Calculated properties

According to r²SCAN ΔSCF on r²SCAN+rVV10 geometries, an N atom (in C7H13N2Zr; bonded to 2 H and Zr; donating an H bond to N) of the adsorbed product of the step N-Zr(C5H5)(NMe2)2* + NH3 → N-Zr(C5H5)(NH2)(NMe2)* + HNMe2 (earlier: ZrCp(NMe2)3 binds at N-H and loses NMe2 as HNMe2) on β-Si3N4(0001) with 6.0 NH2 and 6.0 NH per nm² (coverage 0.67 per nm²) (remark: its lab check passed, but had no case like this; the product may have lower forms) has an E$_{B}$(N 1s) (adsorbate-free surface E$_{vac}$ = 0, calibrated to one experimental line) of 401.30 eV, a binding energy offset of the nitrogen 1s photoemission peak from the substrate's own peak of 0.88 eV, an initial-state N 1s chemical shift referenced to the substrate signal of 0.49 eV and a N 1s final-state shift vs. the substrate line of 0.39 eV.
At the r²SCAN ΔSCF on r²SCAN+rVV10 geometries level, an N atom (in a molecule with no bond to the surface; bonded to 2 C and Si; accepting an H bond from O) of intact adsorbed SiH3(NiPr2) on amorphous SiO$_{2}$ surface with OH at an areal density of 4.1 nm⁻² (adsorbate coverage of 0.69 per nm²) (remark: its lab check passed, but had no case like this; one small patch, and a learned potential made the glass; the surface is metastable, as it has a lower form; at best metastable, as a reacted form is lower) shows an E$_{B}$(N 1s) (adsorbate-free surface E$_{vac}$ = 0, calibrated to one experimental line) of 404.35 eV.